Calculated properties

formula & space group & functional & result \\
\hline
LiErS₂ & R-3m & r²SCAN+rVV10 & average volume per atom 19.6 A^3/atom \\
SrCd₄O₅ & I4/m & HSE & theoretical VBM–CBM gap 1.65 eV \\
Al₃BO₆ & P31m & r²SCAN & density ρ 3.37 g/cm3; decomposition energy (negative if stable) 202 meV atom⁻¹; cohesion energy 6.34 eV/atom \\
lead carbodiimide & Pnma & HSE & theoretical VBM–CBM gap 2.51 eV \\
PbCuF3 & P63 & r²SCAN+rVV10 & net spin moment 0.00 μ_B/atom \\
Li₂SrCl₄ & I-42m & HSE & theoretical VBM–CBM gap 6.30 eV \\
Mg₃SiS₄Br₂ & Pnma & r²SCAN & formation enthalpy -1.43 eV/atom \\
Sc₃Ta₅V₁₆ & P-43m & r²SCAN & shear modulus 21 GPa; Young's modulus 59 GPa \\